Calculated properties

r2SCAN+rVV10 predicts that SiO2 [I-42d] has a density of 2.31 g/cm³, an E_compound − E_competing phases of 20 meV per atom and a cohesive energy of 6.54 eV per atom. Experiment gives SiO2 (phase not stated) a cohesive energy of 1864.9 kJ/mol (standard enthalpy of atomization). Experiment gives SiO2 (α) a density of 2.6 g/cm³. r2SCAN meta-GGA gives tetragonal LaRuSiN [P4/nmm] a density of 7.04 g/cm³, an E_compound − E_competing phases of -43 meV per atom, a cohesive energy of 6.14 eV per atom and a total DOS at the Fermi energy of 0.22 per eV per atom. r2SCAN meta-GGA gives triclinic ZrMnGe2 [P1] (non-spin-polarized) a density of 7.80 g/cm³, a cohesive energy of 4.51 eV per atom and a total DOS at the Fermi energy of 0.777 per eV per atom. r2SCAN+rVV10 gives orthorhombic Hg2ZnTeS2 [Cmc2_1] a density of 6.98 g/cm³, an E_compound − E_competing phases of 94 meV per atom and a cohesive energy of 2.32 eV per atom. r2SCAN meta-GGA predicts that rhombohedral Ti7Sn4 [R-3m] has a density of 6.37 g/cm³, an E_compound − E_competing phases of 30 meV per atom, a cohesive energy of 4.52 eV per atom and a total DOS at the Fermi energy of 0.54 per eV per atom. r2SCAN+rVV10 predicts that tetragonal AgHg24Zn7Se32 [I-42m] has a density of 7.52 g/cm³, an E_compound − E_competing phases of 33 meV per atom, a cohesive energy of 2.20 eV per atom and a total DOS at the Fermi energy of 0.19 per eV per atom. r2SCAN meta-GGA predicts that tetragonal Ga3AlP4 [I-42m] has a density of 3.67 g/cm³, an E_compound − E_competing phases of 3 meV per atom and a cohesive energy of 3.78 eV per atom. r2SCAN+rVV10 predicts that weberite (Na2MgAlF7) has a density of 3.03 g/cm³, an E_compound − E_competing phases of -1 meV per atom and a cohesive energy of 4.89 eV per atom. In experiments on Na2MgAlF7 (Imma), the density is 2.96 g/cm³ (weberite, measured specific gravity).